{"formula": "an extra La atom in amorphous Na2Si2O5", "case": "charge +3, Fermi level at mid-gap, mean over cells' lowest sites", "xc": "r2SCAN", "remark": "not checked against measurements; a learned potential made the glass", "solution energy (against bulk La) [eV]": -4.40, "solution energy (against a free La atom) [eV]": -8.33}
{"formula": "zero-bias junction of w-AlN(0001) with Ti-terminated TiN(111) on both sides", "case": "8 cation planes thick, rock-salt TiN strained to fit the film, abrupt single-domain model, with 2/3 N added for each outermost cation at its top interface, polarized toward the top interface", "xc": "TASK on r2SCAN+rVV10 geometries", "remark": "not checked against measurements; sensitive to spin in the reference capacitor", "shift of the top interface's electron barrier from the stoichiometric interface's [eV]": 0.43}
{"formula": "Ge dangling bond (backed by two Si and one Ge) with added OH near the interface of SiO2 on relaxed Si0.5Ge0.5(001)", "case": "0.5 Å into the Si0.5Ge0.5 from interface 2", "xc": "HISS", "remark": "one site in one model; the site was built around H, so may be tight; a lower structure may be missing; not checked against measurements", "binding energy (positive if bound) relative to a free OH radical (charge 0 before and after) [eV]": 3.78, "binding energy (positive if bound) relative to a free OH radical (Fermi level at the VBM of Si0.5Ge0.5) [eV]": 3.78, "binding energy (positive if bound) relative to a free OH radical (Fermi level at mid-gap of Si0.5Ge0.5) [eV]": 3.63, "binding energy (positive if bound) relative to a free OH radical (Fermi level at the CBM of Si0.5Ge0.5) [eV]": 3.04}
{"formula": "N2H4* → NH2NH* + H* on Ir(111) precovered with 7.8 CO/nm²", "case": "1.03 nm² cell", "xc": "optB88-vdW//rev-vdW-DF2", "remark": "not checked against measurements; the layer rearranges into a higher form than its reference, and a lower one may exist", "reaction energy (each species adsorbed separately) [eV]": -0.06}
{"formula": "reaction CH2CHCC* + O* → CHCHCC* + OH* on the Rh(100) surface", "xc": "rev-vdW-DF2", "remark": "not checked against measurements", "reaction energy (each species adsorbed separately) [eV]": -0.10}
{"formula": "titanium disilicide", "sg": "Fddd", "case": "freestanding (001) thin film (t = 2.98 nm), with a the shortest axis and c the longest, 14 atomic layers, with 5.1 F atoms/nm² adsorbed in an ordered layer on the top face", "xc": "r2SCAN", "density of states at the Fermi level (per atom of the conductor) [states/(eV atom)]": 0.371}
{"formula": "zinc monoxide", "sg": "P6_3mc", "case": "wurtzite structure, under a constant hydrostatic pressure of 4 GPa, in tension along [0001], other stresses relaxed, stress and strain counted from the hydrostatic state", "xc": "r2SCAN", "transverse strain (perpendicular to the load and to [2-1-10], at 15% tensile strain) [%]": -4.4, "transverse strain (perpendicular to the load and to [2-1-10], at 17.5% tensile strain) [%]": -4.8, "transverse strain (perpendicular to the load and to [2-1-10], at 18.8% tensile strain) [%]": -4.7, "transverse strain (perpendicular to the load and to [2-1-10], at 20% tensile strain) [%]": -4.6, "transverse strain (perpendicular to the load and to [2-1-10], at 21.2% tensile strain) [%]": -4.2, "transverse strain (perpendicular to the load and to [2-1-10], at 22.5% tensile strain) [%]": 0.5}
{"formula": "amorphous Na2Si2O5 with one added Rh atom", "case": "charge +1, mean over cells' lowest sites", "xc": "r2SCAN", "remark": "a learned potential made the glass", "Bader charge of Rh [e]": 0.46, "net spin moment [μB]": 0.0}
{"formula": "Cu(111) surface, no adsorbates or surface termination groups", "case": "reaction SiH3(NiPr2) → SiH3* + NiPr2* (dissociative adsorption), 0.88 nm² cell", "xc": "rev-vdW-DF2//r2SCAN+rVV10", "remark": "r2SCAN+rVV10 missed its lab check on barriers", "activation barrier (from the adsorbed state) [eV]": 1.21, "transition-state energy (relative to the separated reactants) [eV]": 0.53, "reverse barrier [eV]": 0.61, "overall barrier (largest rise from any state to a later one) [eV]": 1.21}
{"formula": "ruthenium monoaluminide", "sg": "Pm-3m", "case": "rearranged defect that replaces one Al with O", "xc": "PBEsol", "remark": "not checked against measurements; it's magnetic in only some functionals", "formation energy relative to that of off-center O on Al's site [eV]": -0.57}
{"formula": "amorphous mixed oxide of indium, gallium and zinc in the atomic proportions 2:1:2", "case": "Ga atom (bonded to 4 O and 1 H; to 4 O without the defect; 1.77 Å from the defect) at interstitial H (charge -1; as H on metal; nearest metals Zn at 1.6 Å, Ga at 1.8 Å, In at 2.8 Å, In at 3.1 Å and In at 3.3 Å)", "xc": "r2SCAN", "remark": "such values missed their lab check; a learned potential made the glass; usually not the lowest form at this charge", "quadrupole coupling C_Q of ⁷¹Ga [MHz]": 13.5, "field-gradient asymmetry η": 0.42}
{"formula": "ZnS", "sg": "P63mc", "case": "cleavage on the (0001) plane, wurtzite structure", "xc": "r2SCAN", "remark": "this method missed its lab check; may depend on the slab's thickness; leaves out plastic flow and lattice trapping", "Griffith mode-I fracture toughness [MPa m^0.5]": 0.411}